formula	case	method	remark	thermochemical threshold at 0 K [eV]
gas-phase dissociative ionization e⁻ + SiCl3(dmae) → SiCl3 + dmae⁺ (rearranged) + 2 e⁻	dmae: 2-dimethylaminoethoxo	PBE0-D3(BJ)//ωB97X-D3(BJ)	not checked against measurements	9.75